First-principles data

tetragonal NaCuC2 in P4/mmm, -2% (110) biaxial strain; r²SCAN+D4 (remark: doubtful); static permittivity: 7
cubic Ag3NbS4 in I-43m; r2SCAN; static permittivity: 26